Task: estimate the r2SCAN+rVV10 result for Fe7Co (Fm-3m).
Answer: net moment 2.67 μB/atom

Task: estimate the DFT-PBEsol result for BaCrFeP2O8 (R3).
Answer: net moment 0.46 μB/atom

Task: estimate the DFT-r2SCAN result for Na2CoSe2 (Ibam) (spins parallel) (remark: doubtful: the cell isn't fully relaxed).
Answer: net moment 0.60 μB/atom

Task: estimate the DFT-r2SCAN result for Tl2LiMnH6 (P-3m1) (at 6 GPa).
Answer: net moment 0.20 μB/atom

Task: estimate the DFT-HSE06 result for Zr₃Co₃Zn₂Hg (Amm2, No. 38) ((001) biaxial strain, ε∥ = -4.5%, ε⊥ = 0).
Answer: net moment 0.34 μB/atom

Q: What does DFT-r2SCAN give for FePtPd₃Ir₃ (Pmm2, No. 25)?
A: The net moment is 0.51 μB/atom.

Q: What does AM05 give for CdLa2MnO6 (R-3)?
A: The net moment is 0.30 μB/atom.

Q: What does TASK give for C10H6Br2CuI4N2 (P-1)?
A: The net moment is 0.04 μB/atom.

Q: What does SOGGA give for Mn₂CoPd₃ (Cmmm, No. 65)?
A: The net moment is 1.69 μB/atom.

Q: What does DFT (LDA) give for NaCrS₂ (sodium thiochromite) (P-3m1, No. 164)?
A: The net moment is 0.75 μB/atom.

Q: What does DFT-r2SCAN give for PrSeCl (P4/nmm, No. 129) (keeping the PrTeCl lattice)?
A: The net moment is 0.67 μB/atom.

Q: What does OFR2 give for VPt₂S₆ (P-3m1, No. 164) (P = 8 GPa)?
A: The net moment is 0.14 μB/atom.